Formula, Space group, Case, Theory, Remark, Result
(110)-oriented ordered Mg0.5Zn0.5Ag surface, No. 225, 6.8 Å thick layer, r²SCAN, -, mean NN distance 2.751 Å; height difference between the highest and lowest nuclei in the film 5.023 Å; closest atom–atom distance 2.711 Å
(110)-oriented MnAu2Ga surface, No. 225, 4.5 Å thick layer, WC, -, net magnetization 1.13 μB per atom
VGa2Al8, P-1, "Tl substituting for Ga, 1 in 6", mBEEF, doubtful: it includes the strain energy of another functional's geometry, substitution energy E_sub 1.16 eV
TaIrRh, P63/mmc, -, PET-OMAD-S (machine-learned potential), -, bulk modulus K 295 GPa
Ag2AlGaSSe3, No. 1, -, BEEF-vdW, doubtful: it includes the strain energy of another functional's geometry, E_form -0.56 eV per atom
Y2PtSi3, No. 191, "nickel substitutional on platinum, 1/4 substitution", HSEsol, -, density of states within about 0.4 eV of the Fermi energy 0.285 states/eV per atom
La4AgZn3, No. 123, "palladium substitutional on silver, 1/4 substitution", HSE, -, density of states within about 0.4 eV of the Fermi energy 0.758 states/eV per atom
ordered GaTe0.5Se0.5, -, "neutral tellurium vacancy in a sheet, 32-atom cell, chemical potentials of the pure elements", HSE, -, energy of formation 2.53 eV
CsPbBr3 (cesium lead tribromide), No. 167, "gallium substitutional on lead, 1/6 substitution", r²SCAN, -, substitution energy E_sub 1.39 eV
SrLa2Bi9, P4/mmm, "Ge substituting for Bi (site 2 of 4), 1 in 18", AM05, doubtful: it includes the strain energy of another functional's geometry, substitution energy E_sub 0.47 eV
(010)-oriented CuFe2S3 surface, No. 62, 4.8 Å thick layer, HISS, -, ionization potential 5.82 eV
WTa6, No. 12, -, PET-MAD-S 1.6 (machine-learned potential), -, mean atomic volume 17.7 Å³/atom